Compound & System & Method & Remark & Isotropic ¹⁷⁷Hf hyperfine coupling a [MHz] & Axial ¹⁷⁷Hf hyperfine coupling b (A∥ = a + 2b) [MHz] \\
\hline
monoclinic hafnium(IV) oxide & (C(O) + Sn(Hf)) complex, charge +1, spin 1/2, on the O site with 3 Hf at a mean 2.08 Å, about C1 symmetry, nucleus: Hf with 7 O at 2.04 to 2.25 Å, 3.07 Å from the atom with the most spin & r2SCAN on HSE06 geometries & this charge is never the stable one; the isotropic part lacks core polarization & 20.3 & 1.40 \\